First-principles data

According to DFT (PBEsol), Pb2BaBr3I3 (#174) (remark: doubtful: the cell and its end members may not have kept one structure) has an energy of mixing from BaBrI and PbBrI in the P-62m structure of 8.055 meV/atom.